Calculated properties

trigonal In₂AlAs₃ [P3m1, trigonal] | DFT-PBEsol | density: 5.056 g/cm3 | average nearest-neighbour interatomic distance: 2.541 Å | a: 4.208 Å | lattice parameter c: 10.31 Å | mean bond length between the As site and its 4 nearest neighbours: 2.578 Å
tetragonal SrPbO₂ [P4/mmm, tetragonal] | DFT-r2SCAN | computed direct band gap: 0.471 eV
cubic CrTe₂ [Pa-3, cubic] | DFT (LDA) | electronic DOS in a window of about ±0.4 eV centered on the Fermi energy: 0.629 states/eV per atom | highest spin moment of any atom: 2.491 μ_B
MnSiN2 [Pna21], +1% biaxial strain in the (010) plane | DFT-r2SCAN | electron effective mass: 2.75 mₑ